thermal ALD of Ir on Ir(111) using sequential pulses of Ir(acac)3, O2 and NH3, doses: 10 Pa for 2 s then 100 Pa for 10 s then 100 Pa for 10 s, with 5 s purges, acac: acetylacetonate; a mean-field microkinetic model on r2SCAN+rVV10//rev-vdW-DF2 (worse than guessing on published processes) (remark: this model missed its lab check; the model has no sink for the precursor's carbon, so any that stays limits growth; no growth of Ir, with solid C favoured; that may be false, as this functional puts deposition too far uphill; not yet steady); net growth per cycle (GPC) of Ir at 100 °C: 0.0074 atoms/nm²
H2S adsorbate on non-crystalline SiO2 with an areal density of 4.1 OH groups per nm², undissociated, 0.69 molecules/nm²; r2SCAN+rVV10 (remark: one small patch, and a learned potential made the glass; the surface is metastable, as it has a lower form); S-H(ads)···O hydrogen bond length (shortest, H···O): 2.14 Å; largest Δd(S-H) on adsorption: 0.008 Å
O vacancy filled by one H in amorphous In-Ga-Zn oxide, In:Ga:Zn atomic ratio 4:2:3, one H–In bond (1.80 Å) and one H–Zn bond (1.85 Å), first O neighbour of H at 2.80 Å, defect in the 0 charge state; DFT-r2SCAN (remark: a learned potential made the glass); Bader net charge on hydrogen: -0.41 e
baddeleyite (ZrO2), Ru_Zr center, overall spin moment 1 μB when the defect charge is -3, 0 μB when it is -4, metastable arrangement when it is -4; DD-r2SCAN (remark: one charge is never the lowest (negative U); it has rearranged away from the named sites; such barriers missed their lab check, and real ones can be far lower); height of the crossing point above the initial-state minimum in the configuration coordinate diagram, electron capture at q = -3: 0.08 eV; Marcus electron-capture barrier, q = -3: 0.06 eV
surface reaction SiICH2CHCH2* → SiCH2CHCH2* + I* on the Si-terminated MnP-type RhSi(011) surface (axes b < a < c); r2SCAN+rVV10//rev-vdW-DF2 (remark: the same calculation in rev-vdW-DF2 missed its lab check); activation energy (Ea) relative to the adsorbed reactant state: 0.30 eV
gas-phase reaction Cu(hfac)2(PMe3) → Cu(hfac)2 + PMe3, hfac: hexafluoroacetylacetonato; a collision-limit estimate on PBE0-D3(BJ) (remark: not checked against measurements); common logarithm of an upper bound on the high-pressure-limit rate constant in s⁻¹ at 200 °C: 7.8; common logarithm of an upper bound on the high-pressure-limit rate constant in s⁻¹ at 300 °C: 9.5; common logarithm of an upper bound on the high-pressure-limit rate constant in s⁻¹ at 400 °C: 10.8
amorphous indium-gallium oxide (1:2 In:Ga), O atom (bonded to 2 In and 1 Ga; to 3 In and 1 Ga without the defect; 2.26 Å from the defect) at an O vacancy (charge +2; the missing O was bonded to 1 In and 2 Ga; nearest metals Ga at 2.1 Å, In at 2.1 Å, Ga at 2.2 Å, Ga at 2.6 Å and Ga at 3.4 Å); LAK on r2SCAN geometries (remark: such values missed their lab check; a learned potential made the glass; includes a lasting rearrangement of the glass); ¹⁷O quadrupole coupling constant (C_Q): 3.52 MHz
AlClF2 adsorbed on Al-terminated Al3Ta(110); r2SCAN+rVV10//rev-vdW-DF2 (remark: the same calculation in rev-vdW-DF2 missed its lab check); adsorbate binding energy (negative = attractive): -2.70 eV; E_f (vs. Al(s), HCl(g), HF(g), H2(g)): -6.28 eV
C [Fd-3m], Si on C's site next to a vacancy of C, charge -2, atom: Si with 6 C at 1.95 to 1.96 Å, part of the defect; HSE06 ΔSCF on r2SCAN geometries (remark: such values missed their lab check; the frozen core may make Si's shifts 10 to 20% too large); Si 2p XPS chemical shift vs. Si on the C site (q = 0): -1.87 eV
single Mo atom on freestanding 1H-MoSe2 monolayer with two adjacent Se column vacancies (four Se atoms missing); rev-vdW-DF2 on r2SCAN+rVV10 geometries (remark: not checked against measurements; leaving the opening costs more); permeation barrier across the sheet, referenced to the landing site: 0.86 eV
a stack of SiO2 on the polar faces of Al0.25Ga0.75N, interface 1, the metal face, (0001), of Al0.25Ga0.75N against SiO2; TASK (remark: one small model of the interface; the same calculation in HSE06 missed its lab check); valence band discontinuity, Ev(Al0.25Ga0.75N) − Ev(amorphous SiO2): 0.90 eV; conduction band offset, EC(a-SiO2) − EC(Al0.25Ga0.75N): 3.92 eV
a shorted capacitor of polar (Pca21) HfO2 (001) between N-ended VN(111) electrodes, 8 cation planes thick, rock-salt VN strained to fit the film, abrupt single-domain model, polarization counted from cubic fluorite; r2SCAN+rVV10 (remark: not checked against measurements; an electrode reconstructed); out-of-plane electric field E_film (negative if opposed to the polarization P): 9.1 MV/cm
an extra Sr atom in amorphous Si3N4, mean over cells' lowest sites; HSE06 on r2SCAN geometries (remark: not checked against measurements; a learned potential made the glass; the guest binds to a flaw of the glass in some cells; a charge between them is left out, as it didn't stay on the guest); (+2/0) charge transition level above the VBM: 2.02 eV
gaseous ReO3⁻, singlet, anion of: rhenium trioxide; ωB97X-D3(BJ); Re Hirshfeld charge: 0.32 e; Hirshfeld partial charge on each oxygen atom: -0.44 e
amorphous Si2N2O, reaction Si-N + HBr → Si-Br + H-N of one molecule with one Si-N bond, at one 1.87 Å bond picked for a low product, with the attacked Si bonded to 1 O and 3 N, and the leaving N to 3 Si at angles of 89° and 153° to the bond, at the transition state; r2SCAN+rVV10 (remark: a learned potential made the glass); QTAIM charge of the attacked Si center: 3.02 e; net Bader charge on the departing N: -2.12 e; Bader charge q of the Br from the incoming molecule: -0.39 e; net Bader charge on the transferring H: 0.27 e
NH2/NH-terminated amorphous Si3N4 (4.3 NH2/nm², 4.3 NH/nm²), reaction N-H* + HfCp2Me2 → N-Hf(C5H5)Me2* + CpH (HfCp2Me2 = bis(cyclopentadienyl)dimethylhafnium), 1.16 nm² periodic slab, gas held at 10 Pa; transition-state theory on rev-vdW-DF2//r2SCAN+rVV10 (remark: this method missed its lab check on sticking probabilities; an approximate top, which may be no true saddle; its edge-sharing tetrahedra may be unusually reactive; one patch of a glass that a learned potential made; the slab has a lower form; with estimated vibrations); log10[k(250 °C)/s⁻¹] for the adsorbed precursor state reacting: -6.0
Ge–H bond rupture by H2O attack on the Ge model cluster Ge(GeH3)(OH)2–H in liquid water, microsolvated by 3 additional waters, in pure water, direct adduct-free channel, not the lowest channel located; ωB97M-V/C-PCM//B3LYP-D4 (remark: this method missed its lab check; ωB97M-V's barriers for Ge and SiGe are far above those from measured etch rates); activation free energy at 25 °C (largest rise from the reactants or any earlier minimum): 152.9 kJ mol⁻¹
decomposition of adsorbed C2H5 to adsorbed CH3 and adsorbed CH2 on Hf/N-terminated HfN(100); rev-vdW-DF2 (remark: this method missed its lab check; the program warned about an electronic state); activation energy (Ea) relative to the adsorbed reactant state: 1.84 eV
pristine am-InGaZnO4 surface, surface In atom (bonded to 3 O, and to N of the adsorbate; 0.7 Å below the adsorbate-free surface's top heavy atom) beside intact adsorbed SiH3(NiPr2), adsorbate coverage of 0.86 per nm²; r2SCAN on r2SCAN+rVV10 geometries (remark: one small patch, and a learned potential made the glass; partly dissociated, with a bond stretched by over 18%; at best metastable, as a reacted form is lower; a bond of the surface opens); Q_Bader of In (ground state): 1.78 e; In Bader charge (core-hole state, incl. hole charge): 2.17 e
rutile TiO2 supercell (8 formula units) with 1 Al and 1 P substituting for Ti atoms, most stable configuration found, fully relaxed cell, P1 symmetry, parent rutile axes a ≤ b, monodomain response at 0 K and fixed strain; DFT (LDA) (remark: the same calculation in r2SCAN+rVV10 missed its lab check; the cell is polar, so this may be a frozen ferroelectric's response; undoped rutile TiO2 comes out much too soft); effective dielectric constant along the c axis over a ±1 MV/cm field range: 50.6; change in c-axis polarization on applying 1 MV/cm along c with the stiffer polarity: 4.23 μC cm⁻²; U_stored (1 MV/cm, E ∥ c, stiffer polarity): 2.10 J/cm³; field-induced polarization at 1 MV/cm along c (softer field polarity): 4.55 μC cm⁻²; volumetric energy density stored on charging to 1 MV/cm along c with the softer bias polarity: 2.30 J/cm³
AlN [No. 186], ordered substitutional alloy with B occupying 1/8 of the Al sites, wurtzite phase, neutral Al7BN8 cell with P3m1 symmetry, sheared on the (10-10) plane in the [-12-10] direction, all other stresses relaxed to zero; DFT-r2SCAN (remark: past the peak, where the crystal may have given way); strain normal to the shear plane at 13% shear strain: 1.8 %
O vacancy near the amorphous HfO2/amorphous InGaZnO4 interface, 0.8 Å into the amorphous InGaZnO4 from interface 1, total charge +2, reaction: H in the O vacancy + H on a nearby anion → the vacancy + H2; HISS + transition-state theory with a kT/h prefactor (remark: one path at one site in one model; not checked against measurements); decadic logarithm of the forward rate constant in 1/s, corrected for zero-point energy, at 125 °C: -3.7; decadic logarithm of the forward rate constant in 1/s, corrected for zero-point energy, at 400 °C: 3.3; log10 of the ZPE-corrected reverse rate constant in s⁻¹ at 125 °C: 6.9; log10 of the ZPE-corrected reverse rate constant in s⁻¹ at 400 °C: 9.6
the gas-phase dissociation MoCp(CO)2(NO)⁺ → Mo(CO)2(NO)⁺ + Cp; ωB97M-V//ωB97X-D3(BJ) (remark: not checked against measurements; the double hybrid and the other functionals disagree); D(0 K): 4.28 eV
reaction 4 MoOCl3(g) + 8 HCOOH(g) → Mo(s) + 3 MoCl4(g) + 8 CO2(g) + 4 H2(g) + 4 H2O(g); r2SCAN+rVV10//rev-vdW-DF2 (remark: this method missed its lab check, putting depositions too far uphill); reaction energy (electronic): -0.04 eV; reaction free energy ΔG(T = 200 °C, pi = 1 bar for each gas): -4.31 eV; reaction free energy ΔG(T = 300 °C, pi = 1 bar for each gas): -5.04 eV; reaction free energy ΔG(T = 400 °C, pi = 1 bar for each gas): -5.77 eV